At the DFT-r2SCAN level, a neutral H interstitial in RbBeF3 (P212121) (40-atom cell) shows a net spin moment of the cell of 1 μB.

According to DFT-HSE06, a (010)-oriented surface of In₃BAs₂Sb₂ (Cm) (6.3 Å thick layer) has an electron affinity of 4.50 eV.

According to HISS, a (001) thin film of Co₂PtNi₂ (film thickness ca. 8 Å, Miller indices {110} in the underlying tetragonal lattice, Mn substitution at the outermost Co positions) has a calculated band gap of 0.00 eV.

According to DFT-HSE06, Ge substituting for P in NaAlPO4F (C2/c) (1 in 4) has a substitution energy of 5.75 eV.

At the DFT-r2SCAN level, Pt substituting for Ni (PtNi) in PdNiZn₅ (P4/mmm) (1 in every 4 substituted) shows a density of states within about 0.4 eV of the Fermi level of 0.305 states/eV per atom.

At the DFT-r2SCAN level, a (100)-oriented surface of Ta₂NbWRu₂ (Cmmm) (4.4 Å thick layer) shows a mean distance to the nearest neighbour of 2.580 Å, a distance between the film's outermost nuclei of 2.218 Å and a shortest distance between two atoms of 2.563 Å.

According to PET-OMat-S+D3(BJ) (machine-learned potential), Cl substituting for Se (site 5 of 5) in ZrSSe (P3m1) (1 in 15) has a substitution energy of -1.13 eV.

According to DFT-PBEsol, a neutral Se vacancy (4-fold site) in RbKSe5 (Cm) (28-atom cell, from the pure elements) has a formation energy of 1.10 eV.